Simulation summary

[AM05] ordered Zn0.2Cd0.8Se0.2Te0.8 (Imm2, orthorhombic): lowest optical phonon at the zone centre (negative if imaginary) = 24.39 cm⁻¹